Simulation summary

| Crystal | Space group | Functional | Total-energy difference E − E_Pbcn [meV/atom] |
|---|---|---|---|
| rutile germanium dioxide | #136 | DFT (PBE) | -37.14 |